ωB97M-V//ωB97X-D3(BJ) run on gaseous AlH2(CF3), name: dihydrido(trifluoromethyl)aluminium finished: Al 3p character of the added electron's orbital in the geometry-optimised anion = 71 %, Al 3s character of the added electron's orbital in the geometry-optimised anion = 14 %, H 1s character of the added electron's orbital in the geometry-optimised anion = 6 %, proportion of the added electron's orbital lying outside the occupied shells of the free atoms at the optimized anion geometry = 5 %, rms radius of the anion orbital holding the extra electron after geometry relaxation = 2.0 Å
ωB97M-V//ωB97X-D3(BJ) run on gaseous Al(OEt)3, name: triethoxoaluminium finished: Al 3p character of the added electron's orbital in the geometry-optimised anion = 38 %, Al 3s character of the added electron's orbital in the geometry-optimised anion = 30 %, O 2p character of the added electron's orbital in the geometry-optimised anion = 13 %, proportion of the added electron's orbital lying outside the occupied shells of the free atoms at the optimized anion geometry = 12 %, rms radius of the anion orbital holding the extra electron after geometry relaxation = 2.2 Å
ωB97M-V//ωB97X-D3(BJ) run on gaseous AlH(OEt), name: ethoxohydridoaluminium finished: Al 3p character of the added electron's orbital in the geometry-optimised anion = 47 %, Al 3s character of the added electron's orbital in the geometry-optimised anion = 34 %, H 1s character of the added electron's orbital in the geometry-optimised anion = 14 %, rms radius of the anion orbital holding the extra electron after geometry relaxation = 2.0 Å
ωB97M-V//ωB97X-D3(BJ) run on gaseous Al(SiH3)3, name: tris(silyl)aluminium finished: Al 3p character of the added electron's orbital in the geometry-optimised anion = 63 %, H 1s character of the added electron's orbital in the geometry-optimised anion = 11 %, Al 3s character of the added electron's orbital in the geometry-optimised anion = 10 %, Si 3p character of the added electron's orbital in the geometry-optimised anion = 6 %, proportion of the added electron's orbital lying outside the occupied shells of the free atoms at the optimized anion geometry = 9 %, rms radius of the anion orbital holding the extra electron after geometry relaxation = 2.2 Å
ωB97M-V//ωB97X-D3(BJ) run on gaseous AlH2(NEtMe), name: (ethylmethylamido)dihydridoaluminium (remark: the ion is at best metastable) finished: Al 3p character of the added electron's orbital in the geometry-optimised anion = 68 %, Al 3s character of the added electron's orbital in the geometry-optimised anion = 12 %, N 2p character of the added electron's orbital in the geometry-optimised anion = 8 %, H 1s character of the added electron's orbital in the geometry-optimised anion = 7 %, proportion of the added electron's orbital lying outside the occupied shells of the free atoms at the optimized anion geometry = 6 %, rms radius of the anion orbital holding the extra electron after geometry relaxation = 2.5 Å
ωB97M-V//ωB97X-D3(BJ) run on gaseous AlCl2(NiPr2), name: dichloro(diisopropylamido)aluminium finished: Al 3p character of the added electron's orbital in the geometry-optimised anion = 34 %, Al 3s character of the added electron's orbital in the geometry-optimised anion = 32 %, Cl 3p character of the added electron's orbital in the geometry-optimised anion = 14 %, N 2p character of the added electron's orbital in the geometry-optimised anion = 7 %, proportion of the added electron's orbital lying outside the occupied shells of the free atoms at the optimized anion geometry = 8 %, rms radius of the anion orbital holding the extra electron after geometry relaxation = 2.1 Å
ωB97M-V//ωB97X-D3(BJ) run on gaseous AlH(OSiH3), name: hydrido(siloxo)aluminium finished: Al 3p character of the added electron's orbital in the geometry-optimised anion = 43 %, Al 3s character of the added electron's orbital in the geometry-optimised anion = 34 %, H 1s character of the added electron's orbital in the geometry-optimised anion = 16 %, rms radius of the anion orbital holding the extra electron after geometry relaxation = 2.0 Å
ωB97M-V//ωB97X-D3(BJ) run on gaseous AlMe2(nBu), name: butyldimethylaluminium (remark: the ion is at best metastable) finished: Al 3p character of the added electron's orbital in the geometry-optimised anion = 52 %, Al 3s character of the added electron's orbital in the geometry-optimised anion = 14 %, H 1s character of the added electron's orbital in the geometry-optimised anion = 8 %, C 2p character of the added electron's orbital in the geometry-optimised anion = 5 %, C 2s character of the added electron's orbital in the geometry-optimised anion = 4 %, proportion of the added electron's orbital lying outside the occupied shells of the free atoms at the optimized anion geometry = 17 %
ωB97M-V//ωB97X-D3(BJ) run on gaseous AlMe2(CH2Ph), name: (benzyl)dimethylaluminium finished: Al 3p character of the added electron's orbital in the geometry-optimised anion = 58 %, Al 3s character of the added electron's orbital in the geometry-optimised anion = 14 %, C 2p character of the added electron's orbital in the geometry-optimised anion = 9 %, H 1s character of the added electron's orbital in the geometry-optimised anion = 6 %, proportion of the added electron's orbital lying outside the occupied shells of the free atoms at the optimized anion geometry = 10 %, rms radius of the anion orbital holding the extra electron after geometry relaxation = 2.5 Å
ωB97M-V//ωB97X-D3(BJ) run on gaseous AlH(OMe), name: hydrido(methoxo)aluminium finished: Al 3p character of the added electron's orbital in the geometry-optimised anion = 47 %, Al 3s character of the added electron's orbital in the geometry-optimised anion = 33 %, H 1s character of the added electron's orbital in the geometry-optimised anion = 14 %, rms radius of the anion orbital holding the extra electron after geometry relaxation = 2.0 Å
ωB97M-V//ωB97X-D3(BJ) run on gaseous AlCl(NH2)2, name: diamidochloroaluminium (remark: the ion is at best metastable) finished: Al 3p character of the added electron's orbital in the geometry-optimised anion = 32 %, Al 3s character of the added electron's orbital in the geometry-optimised anion = 29 %, N 2p character of the added electron's orbital in the geometry-optimised anion = 10 %, Cl 3p character of the added electron's orbital in the geometry-optimised anion = 6 %, H 1s character of the added electron's orbital in the geometry-optimised anion = 4 %, proportion of the added electron's orbital lying outside the occupied shells of the free atoms at the optimized anion geometry = 16 %
ωB97M-V//ωB97X-D3(BJ) run on gaseous AlMe(AsH3), name: (arsine)(methyl)aluminium (remark: more diffuse functions might bind the anion more; the ion is at best metastable) finished: Al 3p character of the added electron's orbital in the geometry-optimised anion = 68 %, H 1s character of the added electron's orbital in the geometry-optimised anion = 16 %, As 4p character of the added electron's orbital in the geometry-optimised anion = 10 %, proportion of the added electron's orbital lying outside the occupied shells of the free atoms at the optimized anion geometry = 6 %, rms radius of the anion orbital holding the extra electron after geometry relaxation = 2.7 Å